Computed values

sinoite (Si<sub>2</sub>N<sub>2</sub>O), nitrogen-on-oxygen antisite neighboring a boron-on-silicon substitution, C1 geometry, q = +2; HSE06 at r²SCAN's lattice (remark: the ground state's spin is unsure); bond length N-N (at the defect): 1.259 Å; bond length B-N (the shortest at the defect): 1.381 Å
w-AlN, interstitial nitrogen neighboring an yttrium-on-aluminum substitution, Cs-symmetric defect, net charge -1; PBEsol at r²SCAN's lattice; bond length N-N (at the defect): 1.480 Å
hexagonal La<sub>2</sub>O<sub>3</sub>, nitrogen-on-oxygen substitution neighboring a nitrogen-on-oxygen substitution, charge +2, at a 6-fold site of O and a 4-fold site of O, Cs symmetry; DFT (r2SCAN); bond length N-N (at the defect): 1.259 Å; net spin moment: 2 μB
rhombohedral AlLaO<sub>3</sub> in R-3c, nitrogen-on-oxygen substitution neighboring a nitrogen-on-oxygen substitution, C1 geometry, q = 0; HSE06 at r²SCAN's lattice; bond length N-N (at the defect): 1.613 Å
wurtzite GaN, interstitial nitrogen neighboring an aluminum-on-gallium substitution, C1 geometry, q = +2; RPBE at r²SCAN's lattice; bond length N-N (at the defect, 72-site cell, one k-point): 1.198 Å; mean distance from Al to 4 N neighbours (for the defect's Al, 72-site cell, one k-point): 1.869 Å
o-HfO<sub>2</sub> in Pca2<sub>1</sub>, nitrogen-on-oxygen substitution neighboring a nitrogen-on-oxygen substitution, net charge +1, oxygen site of coordination number 3, defect symmetry C1; RPBE at r²SCAN's lattice; bond length N-N (at the defect): 1.387 Å